DFT results

## MgNiO2 in P4/mmm, temperature: 300
r²SCAN+U results
four-phonon contribution to the total scattering rate of heat-carrying phonons at 300 K (BTE, r2SCAN+U): 7.4 %
MFP above which phonons contribute half of κL at 300 K from the Boltzmann transport equation with r²SCAN+U: 283.2 nm

## (201) ZrAu3 surface in Pmmn
r²SCAN+rVV10 results
surface formation energy: 1.48 J/m²